Calculated properties

According to r²SCAN, tau-manganese aluminum (110) has a γ_surf of 1.79 J/m².
At the r²SCAN level, SnTi5 (010) (#65) shows a γ_surf of 1.48 J/m².